Li2SO4·H2O(011) surface (space group P2_1) by r2SCAN -> specific surface energy 0.34 J m⁻²
NaSrYH6 (space group P3) by r2SCAN -> bulk modulus 41 GPa
CdAsP (space group Pna2_1) by HSEsol -> calculated smallest direct gap 1.92 eV, calculated Eg (with SOC) 1.77 eV, crystal density 4.92 g/cc, energy relative to competing phases 26 meV atom⁻¹
Sc4Pt7Si2(101) surface (space group Pbam) by r2SCAN -> specific surface energy 1.84 J m⁻²